{"formula": "YbNaCl₄", "sg": "P2/c", "xc": "r2SCAN+rVV10", "average Bader charge of Na [e]": 0.89, "average Bader charge of Yb [e]": 2.07, "average Bader charge of Cl [e]": -0.74}
{"formula": "K₈At₃Br₄", "sg": "C2/m", "xc": "r2SCAN+rVV10", "volume [Å^3/atom]": 43}
{"formula": "Cu₅Pt₆Fe", "sg": "Immm", "xc": "DFT-r2SCAN", "iron site moment [μB]": 3.52}
{"formula": "Ba3AlSb3", "sg": "Cmce", "xc": "r2SCAN+rVV10", "Pugh's ductility index (B/G)": 1.96, "longitudinal sound velocity [km s⁻¹]": 3.42, "shear wave velocity [km s⁻¹]": 1.89, "average speed of sound [km s⁻¹]": 2.10, "θ_Debye [K]": 185, "minimum lattice contribution to the thermal conductivity [W/(m K)]": 0.35}